* CoAsS in #31: r2SCAN meta-GGA ρ_calc 6.25 g/cm³, energy relative to competing phases -65 meV atom⁻¹, crystal binding energy relative to isolated atoms 4.00 eV per atom; vs experiment: CoAsS (cobaltite, Pca21): density = 6.34 g/cm³
* praseodymium ruthenium chloride Pr3RuCl3 in #62: r2SCAN+rVV10 ρ_calc 5.89 g/cm³, energy relative to competing phases -44 meV atom⁻¹, electronic density of states at the Fermi level N(EF) 0.38 per eV per atom
* strontium tantalum oxide Sr3Ta4O12 in #204: r2SCAN meta-GGA ρ_calc 7.68 g/cm³, energy relative to competing phases 25 meV atom⁻¹, crystal binding energy relative to isolated atoms 6.95 eV per atom, electronic density of states at the Fermi level N(EF) 0.18 per eV per atom
* SnSi2Te6 in #15: r2SCAN+rVV10 ρ_calc 5.05 g/cm³, energy relative to competing phases 77 meV atom⁻¹, crystal binding energy relative to isolated atoms 3.18 eV per atom
* Mg2Cd2Te3Se in #5: r2SCAN+rVV10 ρ_calc 4.75 g/cm³, energy relative to competing phases 42 meV atom⁻¹, crystal binding energy relative to isolated atoms 2.91 eV per atom
* yttrium zirconium fluoride Y3ZrF in #221: r2SCAN+rVV10 ρ_calc 5.25 g/cm³, energy relative to competing phases 256 meV atom⁻¹, crystal binding energy relative to isolated atoms 4.93 eV per atom, electronic density of states at the Fermi level N(EF) 0.85 per eV per atom
* CoTe6O13 in #148: r2SCAN+U ρ_calc 5.96 g/cm³, energy relative to competing phases 6 meV atom⁻¹
* BeSiSbP in #9: r2SCAN meta-GGA ρ_calc 3.89 g/cm³, energy relative to competing phases 63 meV atom⁻¹, crystal binding energy relative to isolated atoms 3.77 eV per atom
* intermetallic Sr2PdSn3 in #156, spin-paired calculation: r2SCAN meta-GGA ρ_calc 5.79 g/cm³, electronic density of states at the Fermi level N(EF) 0.795 per eV per atom
* ordered W0.5Mo0.5O2 in #65: r2SCAN+U ρ_calc 8.08 g/cm³, energy relative to competing phases -52 meV atom⁻¹
* titanium gallium nitride Ti4GaN2 in #194: r2SCAN meta-GGA ρ_calc 5.40 g/cm³, energy relative to competing phases 59 meV atom⁻¹, crystal binding energy relative to isolated atoms 5.79 eV per atom, electronic density of states at the Fermi level N(EF) 0.38 per eV per atom
* Hf2HgN in P63/mmc: r2SCAN meta-GGA ρ_calc 14.37 g/cm³, energy relative to competing phases -21 meV atom⁻¹, crystal binding energy relative to isolated atoms 5.63 eV per atom, electronic density of states at the Fermi level N(EF) 0.30 per eV per atom
* lithium strontium nitride LiSrN in #131: rev-vdW-DF2 ρ_calc 3.35 g/cm³, energy relative to competing phases -22 meV atom⁻¹
* Aurivillius-phase CaBi2Ta2O9 in #36: r2SCAN+rVV10 ρ_calc 8.73 g/cm³, energy relative to competing phases -31 meV atom⁻¹, crystal binding energy relative to isolated atoms 6.21 eV per atom
* lanthanum aluminum oxide La3AlO6 in #36: r2SCAN meta-GGA ρ_calc 5.76 g/cm³, energy relative to competing phases 23 meV atom⁻¹, crystal binding energy relative to isolated atoms 6.87 eV per atom
* barium chromium oxide Ba3CrO6 in #36: r2SCAN+U ρ_calc 4.61 g/cm³, energy relative to competing phases 19 meV atom⁻¹
* BeCdGe2P4 in #82: r2SCAN meta-GGA ρ_calc 4.08 g/cm³, energy relative to competing phases 42 meV atom⁻¹, crystal binding energy relative to isolated atoms 3.49 eV per atom
* Rb2Cd3O4 in Cm: r2SCAN meta-GGA ρ_calc 5.52 g/cm³, energy relative to competing phases 43 meV atom⁻¹, crystal binding energy relative to isolated atoms 3.00 eV per atom
* Ta3NbSe2 in P4mm: r2SCAN+rVV10 ρ_calc 11.65 g/cm³, energy relative to competing phases 7 meV atom⁻¹, crystal binding energy relative to isolated atoms 6.78 eV per atom, electronic density of states at the Fermi level N(EF) 0.58 per eV per atom
* Tb3P2Se in #164: r2SCAN meta-GGA ρ_calc 7.28 g/cm³, energy relative to competing phases -7 meV atom⁻¹, electronic density of states at the Fermi level N(EF) 0.20 per eV per atom
* holmium iron boride HoFe4B in #191: r2SCAN+rVV10 ρ_calc 8.61 g/cm³, electronic density of states at the Fermi level N(EF) 0.37 per eV per atom
* intermetallic FeIr4Al5 in #123: r2SCAN meta-GGA ρ_calc 12.26 g/cm³, energy relative to competing phases 21 meV atom⁻¹, crystal binding energy relative to isolated atoms 6.00 eV per atom, electronic density of states at the Fermi level N(EF) 0.15 per eV per atom
* gadolinium zirconium oxide Gd2ZrO5 in #63: r2SCAN meta-GGA ρ_calc 6.24 g/cm³, energy relative to competing phases 54 meV atom⁻¹, crystal binding energy relative to isolated atoms 7.19 eV per atom
* Hg2SeS in I-42d: r2SCAN meta-GGA ρ_calc 7.64 g/cm³, energy relative to competing phases 13 meV atom⁻¹, electronic density of states at the Fermi level N(EF) 0.01 per eV per atom